Computed values

silicon (100)-(2×1) with a single chlorine on each dimer atom, etch step (*Ge)SiCl3 + Cl(g) → *Ge• + SiCl4(g) (Cl• breaking the last Si-Ge back bond, from the Si side; once the site has reacted with 2 Cl2; Ge in place of three of the site's Si neighbours), cell area 1.18 nm² | HSE06-D3(BJ)//r²SCAN+rVV10 with a ωB97M-V cluster correction (remark: not checked against measurements; includes the strain of a crowded layer; other bonds change too; without the halogen atom's spin-orbit coupling) | reaction energy (from the separated reactants to the separated products): -4.23 eV | reaction energy (from the separated reactants to the adsorbed products, before desorption): -4.62 eV
amorphous Ta2O5 with 4.7 OH per 100 Å² of surface, reaction [C6H6N]* + MoCl5 → Cl* + [C6H6N]MoCl4 at a full inhibitor layer of aniline (bound by aniline + OH* → C6H6N* + H2O; 3.9 per nm²), less one molecule per cell,, supercell area of 1.27 nm² | r²SCAN+rVV10 (remark: not checked against measurements; in the adsorbed product the ligand only bridges to the surface; one patch of a glass that a learned potential made; the slab has a lower form) | reaction energy (from the separated reactants to the adsorbed products): -0.65 eV
MoI3(ads) → MoI2(ads) + I(ads) on Si-terminated Mo3Si(110) | rev-vdW-DF2 (remark: this method puts whole depositions too far uphill) | reaction energy (each species adsorbed separately): 0.12 eV
fragmentation of surface-bound SiI2N(C(CH3)(NCH(CH3)2))(CH(CH3)2) into surface-bound SiIN(C(CH3)(NCH(CH3)2))(CH(CH3)2) and one I adatom on silicon-terminated NiSi2(111) | optB88-vdW//rev-vdW-DF2 (remark: not checked against measurements) | reaction energy (each species adsorbed separately): -0.53 eV
elementary step H2O* → OH* + H* on the Si termination of tetragonal MoSi2(112) at 12.1 nm⁻² O precoverage, A = 1.24 nm² | r²SCAN+rVV10//rev-vdW-DF2 (remark: not checked against measurements; the surface itself rearranges; the layer rearranges into a higher form than its reference, and a lower one may exist; the layer has a lower arrangement that the search missed; may include a further rebuilding of the surface) | reaction energy (each species adsorbed separately): -1.21 eV
CHCO* → CHC* + O* on Mo(110) | RPBE//rev-vdW-DF2 (remark: not checked against measurements) | reaction energy (each species adsorbed separately): -1.78 eV
W (110), bare, reaction iPrOH → OiPr* + H* (by O-H scission; iPrOH = isopropanol), supercell area of 1.13 nm² | RPBE//r²SCAN+rVV10 (remark: not checked against measurements) | reaction energy (from the separated reactants to the adsorbed products, with the surface annealed): -1.38 eV
Cu (111), bare, reaction [C2H5O]* + Ru(EtCp)2 → EtCp* + [C2H5O]Ru(EtCp) (Ru(EtCp)2 = bis(ethylcyclopentadienyl)ruthenium) at a full inhibitor layer of ethanol (bound by EtOH → C2H5O* + ½ H2; 4.7 per nm²), less one molecule per cell,, supercell area of 1.48 nm² | rev-vdW-DF2//r²SCAN+rVV10 (remark: not checked against measurements) | reaction energy (from the separated reactants to the separated products): 2.04 eV
hydroxyl-covered α-Al2O3(0001) surface bearing 15.3 bridging OH groups nm⁻², reaction O-H* + O-Co(C5H5)* → (O)2Co* + CpH (later ligand exchange; following O-H* + CoCp2 → O-Co(C5H5)* + CpH; the grafted Co is bonded to one O and two OH of the surface), surface supercell of 1.37 nm² | r²SCAN+rVV10 (remark: not checked against measurements; its electronic state is in doubt; the initial surface has a lower form; the reference surface isn't in its lowest form; the surface rearranged as it relaxed) | reaction energy (to the separated products): 2.42 eV | reaction energy (to the separated products, at the best site found): 1.84 eV | reaction energy (to the adsorbed products, before desorption): 0.67 eV
Si0.5Ge0.5(100)-(2×1), with one H on each dimer atom, etch step H(g) → H (on the site's own Si), with the surface's Ge-Si parted (the first reaction of H• near the Si-Ge dimer bond of (*Ge)2(*GeH)SiH), at a site where one Si atom starts bonded to H at 1.49, Ge at 2.38, Ge at 2.39, Ge at 2.44 Å, 1.22 nm² cell | HSE06-D3(BJ)//r²SCAN+rVV10 (remark: not checked against measurements; one random arrangement of the alloy) | reaction energy (from the separated reactants to the product): -1.12 eV
TaBr5(ad) + Al(N(CH3)2)3(ad) → TaBr4(ad) + Al(N(CH3)2)3Br(ad) on Al3Ta(110) (Al-terminated) | r²SCAN+rVV10//rev-vdW-DF2 (remark: this method puts whole depositions too far uphill) | reaction energy (each species adsorbed separately): -0.59 eV
scission of SiH2I* into SiH2* and I* on the (011) face of PtSi terminated by Si (axes b < a < c) | r²SCAN+rVV10//rev-vdW-DF2 (remark: not checked against measurements) | reaction energy (each species adsorbed separately): -0.45 eV
H-passivated Al0.25Ga0.75N(0001), except at the reaction site, reaction NH2* + H* → NH3(g) (recombinative desorption) at two neighbouring top atoms (Ga-NH2 and Ga-H), θ_H = 0.75 ML, cell area 1.04 nm² | RPBE//r²SCAN+rVV10 (remark: not checked against measurements; one random arrangement of the alloy; the surface rearranged as it relaxed) | reaction energy (to the separated products): 2.08 eV | reaction energy (to the adsorbed products, before desorption): 0.83 eV | desorption energy of the gaseous product: 1.26 eV
amorphous SiBCN with 8% H (modelled as Si28B24N54C8H10), reaction Si-C + H2O → Si-OH + H-C of one molecule with one Si-C bond, at one 1.97 Å bond picked for a low product, with the attacked Si bonded to 3 N and 1 C, and the leaving C to 4 Si at angles of 94°, 115° and 116° to the bond | PBE0-D3(BJ) on r²SCAN+rVV10 geometries (remark: the same calculation in r2SCAN+rVV10 missed its lab check on reaction energies; the glass is a bond-switching model; other bonds change too; this glass's gap and easiest reactions may be those of defects; the molecule splits at another bond first) | reaction energy (from the free gas and the empty glass, negative if favourable): -1.45 eV
AlH3Cl(ads) → AlH3(ads) + Cl(ads) on Al-terminated Al3Ti(110) | optB88-vdW//rev-vdW-DF2 (remark: this method puts whole depositions too far uphill) | reaction energy (each species adsorbed separately): 0.11 eV
clean TiSi2(001) with the C54 structure, reaction aniline → NHPh* + H* (by N-H scission, with further changes of bonds), supercell area of 1.57 nm² | RPBE//r²SCAN+rVV10 (remark: not checked against measurements; other bonds change too; the slab has a lower form) | reaction energy (from the separated reactants to the adsorbed products): -0.01 eV
monoclinic HfO2(-111) with hydroxyl coverages of 2.3 OH/nm² (terminal) and 2.3 OH/nm² (bridging), reaction O-Hf(NMe2)3* → O-HfH(NMe2)2* + MeN=CH2 (β-hydride elimination; following O-H* + Hf(NMe2)4 → O-Hf(NMe2)3* + HNMe2; the grafted Hf is bonded to two O of the surface), surface supercell of 1.31 nm² | RPBE//r²SCAN+rVV10 (remark: not checked against measurements) | reaction energy (to the separated products): 1.80 eV | reaction energy (to the separated products, at the best site found): 1.02 eV | reaction energy (to the adsorbed products, before desorption): 1.88 eV | desorption energy of the gaseous product: -0.08 eV
CH2NH(ads) → CH2N(ads) + H(ads) on Si-terminated Mo5Si3(110) | r²SCAN+rVV10//rev-vdW-DF2 (remark: not checked against measurements) | reaction energy (each species adsorbed separately): -0.06 eV
amorphous SiO2 with 4.1×10¹⁴ OH/cm², reaction O-SiH2(NEt2)* → O-SiH3* + EtN=CHMe (β-hydride elimination; following O-H* + SiH2(NEt2)2 → O-SiH2(NEt2)* + HNEt2; the grafted Si is bonded to one O of the surface), surface supercell of 1.45 nm² | ωB97M-V//r²SCAN+rVV10 (remark: not checked against measurements; one patch of a glass that a learned potential made) | reaction energy (to the separated products): 2.22 eV | reaction energy (to the adsorbed products, before desorption): 1.37 eV | desorption energy of the gaseous product: 0.85 eV
reaction cyclo[C(CH(CH3)2)CHCH2C(CH3)CHCH]* → cymene* + H* on Ru(10-15), cymene: p-cymene | RPBE//rev-vdW-DF2 (remark: not checked against measurements) | reaction energy (each species adsorbed separately): -0.36 eV
NH2/NH-terminated amorphous Si3N4 (4.3 NH2/nm², 4.3 NH/nm²), reaction N-H* + Hf(NMe2)4 → N-Hf(NMe2)3* + HNMe2 (Hf(NMe2)4 = tetrakis(dimethylamido)hafnium) at a full inhibitor layer of butyltrihydroxysilane (bound by Si(nBu)(OH)3 + NH2* → SiC4H11O3* + NH3; 3.4 per nm²), less one molecule per cell,, supercell area of 1.16 nm² | HSE06-D3(BJ)//r²SCAN+rVV10 (remark: not checked against measurements; its edge-sharing tetrahedra may be unusually reactive; one patch of a glass that a learned potential made; the reference layer relaxed to a lower form; the slab has a lower form) | reaction energy (from the separated reactants to the adsorbed products): 0.01 eV
sp²-bonded amorphous BN, reaction B-N + H2 → B-H + H-N of one molecule with one B-N bond, representative scissile bond of 1.46 Å, attacked B center 3-fold coordinated by N, departing N 3-fold by B, angled 119° and 129° from that bond | PBE0-D3(BJ) on r²SCAN+rVV10 geometries (remark: the same calculation in r2SCAN+rVV10 missed its lab check on reaction energies; the glass is a bond-switching model; the attacked bond doesn't fully break) | reaction energy (from the free gas and the empty glass, negative if favourable): 0.69 eV
RuCl(ads) + H(ads) → Ru(ads) + HCl(ads) on Al-terminated RuAl(100) | r²SCAN+rVV10//rev-vdW-DF2 (remark: this method puts whole depositions too far uphill) | reaction energy (each species adsorbed separately): 1.86 eV
AlN(0001) surface terminated by NH2 on three quarters of the top Al and by NH3 on the remaining quarter, reaction N-H* + HfCp(OMe)3 → N-Hf(OMe)3* + CpH (HfCp(OMe)3 = (cyclopentadienyl)trimethoxohafnium), supercell area of 1.00 nm² | optB88-vdW//r²SCAN+rVV10 (remark: not checked against measurements; the polar slab has an unscreened field) | reaction energy (from the separated reactants to the adsorbed products): -1.11 eV | reaction energy (from the separated reactants to the separated products): -0.66 eV | reaction energy (from the separated reactants to the separated products, with the surface annealed): -0.79 eV | desorption energy of the gaseous product: 0.45 eV